First-principles data

[LDA on r²SCAN+rVV10 geometries] short-circuited MoN(0001)/Hf0.5Zr0.5O2(001)/MoN(0001) capacitor with a polar Pca2_1 film and Mo-terminated electrodes, 8 cation layers thick, ordered alloy, NiAs-type MoN strained to match the film, abrupt interfaces, single domain, polarization relative to cubic fluorite (remark: the same calculation in HSE06 missed its lab check; the electrode is strained by up to 8.1%): Schottky barrier for electrons ΦBn (P away from the contact) = 0.98 eV, electron SBH at the interface on the head side of the polarization vector = 1.89 eV, p-type Schottky barrier with polarisation pointing away from the interface = 3.02 eV, hole Schottky barrier height with polarization pointing toward the interface = 2.10 eV
[r2SCAN] amorphous In-Zn-O with In:Zn = 1:2, In atom (bonded to 4 O; to 5 O without the defect; 2.64 Å from the defect) at an O vacancy (charge +2; the missing O was bonded to 2 In and 2 Zn; nearest metals Zn at 2.2 Å, In at 2.5 Å, Zn at 2.6 Å, In at 2.6 Å and Zn at 3.3 Å) (remark: not checked against measurements; a learned potential made the glass; without the cell's charged background, about 0.2 eV higher per unit of positive charge; with the core hole its sign may differ): initial-state indium 1s core-electron binding energy minus its mean value in the film without defects = 0.13 eV, ΔEB(In 1s, initial state) with respect to the same site in the defect-free cell = 0.35 eV
[r²SCAN+rVV10] an O vacancy near the interface of SiO2 on Ge(001), 0.5 Å into the amorphous SiO2 from interface 1, total charge 0, reaction: Si-Ge + H2 → Si-H + H-Ge (remark: one path at one site in one model; an end point may not be fully relaxed; may include a change elsewhere in the stack; the path dips below its start; the reactants have a lower arrangement; not checked against measurements): energy change of the reaction (products minus reactants) = -0.68 eV
[HISS + one-dimensional multiphonon theory with HSE06 coupling] α-Al2O3 (space group R-3c), Mg on Al's site next to a vacancy of O, net spin 0 μB at charge +1 and 1 μB at charge 0 (remark: other routes probably dominate; such values missed their lab check badly, and real capture can be far faster): direct nonradiative multiphonon electron capture cross section at room temperature, initial charge state +1 = 2.2e-24 cm²
[RPBE//rev-vdW-DF2] dissociation of adsorbed Al(C2H5)2(CH3O) into adsorbed Al(C2H5)(CH3O) and C2H5 on the Al-terminated (110) surface of D0₂₃ ZrAl3: reaction barrier measured from the adsorbed reactant = 0.13 eV, apparent activation barrier, referenced to the gas-phase reactant = -0.72 eV
[r²SCAN+rVV10//rev-vdW-DF2] MoH2Cp2 adsorbed on Mo(321) precovered with 10.8 H per nm², 1.67 nm² cell (remark: the same calculation in rev-vdW-DF2 missed its lab check on clean surfaces; an adsorbate's ring lies on the surface, and has nearly left its metal): surface binding energy of the adsorbate, Eb (negative if bound) = -3.52 eV
[spin-polarized r²SCAN+rVV10 on geometries relaxed without spin] short-circuited SrVO3(001)/wurtzite GaN(0001)/SrVO3(001) capacitor with SrO-terminated electrodes, abrupt single-domain model, 8 cation planes across the film, cubic perovskite SrVO3 lattice-matched to the film by strain (remark: the same calculation in r2SCAN+rVV10 missed its lab check; an electrode reconstructed; sensitive to spin; carriers spilled into the film in r2SCAN+rVV10, so barriers and fields reflect a pinned band edge, not the interface; includes any change in the interface's bonding): ΔΦB for electrons (P away from electrode − P toward electrode) = 3.43 eV
[optB88-vdW//rev-vdW-DF2] the reaction SiH2N(CH3)2* → SiHN(CH3)2* + H* on Mo/Si-terminated tetragonal MoSi2(110) (remark: the same calculation in rev-vdW-DF2 missed its lab check): reaction barrier measured from the adsorbed reactant = 0.47 eV
[transition-state theory with Eckart tunneling on ωB97M-V//ωB97X-D3(BJ)] gas-phase protolysis WH2Cp2 + PH3 → WH2(PH2)Cp + CpH (remark: this method missed its lab check on rates): log10 of the high-pressure-limit rate constant (cm³ molecule⁻¹ s⁻¹) at 100 °C = -40.8, log10 of the high-pressure-limit rate constant (cm³ molecule⁻¹ s⁻¹) at 200 °C = -35.0, log10 of the high-pressure-limit rate constant (cm³ molecule⁻¹ s⁻¹) at 300 °C = -31.2, log10 of the high-pressure-limit rate constant (cm³ molecule⁻¹ s⁻¹) at 400 °C = -28.5
[r²SCAN molecular dynamics] clean monoclinic HfO2(-111) surface, one impact of a neutral 25 eV Kr atom, normal impact, in-plane distance from the aim point 0.80 Å for O (depth 1.2 Å) and 1.59 Å for Hf (depth 1.2 Å), sample at 0 K, depths referenced to the topmost host atom, negative outward (remark: one trajectory, not a mean): ΔE_pot(t = 322.3 fs) = 8.48 eV
[HSE06] B1 MgO, point defect Co_Mg, charge 0, spin 3/2, about D2h symmetry, nucleus: O with 5 Mg at 2.08 to 2.10 Å and 1 Co at 2.13 Å, 2.13 Å from the atom with the most spin, mean of 4 alike: isotropic hyperfine parameter a for ¹⁷O = -11.9 MHz, ¹⁷O anisotropic HFCC A_aniso (A∥ = A_iso + 2A_aniso) = -2.78 MHz, nuclear quadrupole coupling constant of ¹⁷O = -1.14 MHz, electric field gradient asymmetry parameter = 0.22, local spin population from Voronoi analysis = 0.042 electrons, s-orbital spin population in the atom's PAW sphere = 0.004 electrons
[r2SCAN] monoclinic P21/c phase of HfO2 with 3.12% uncompensated vacancies on the O sublattice, Hf32O62 supercell in its lowest-energy orientation, clamped to the 0% biaxially strained (111) plane of the polar phase (remark: not checked against measurements; the monoclinic phase is strongly distorted): ΔE vs. polar Pca21 film = 32.5 meV per formula unit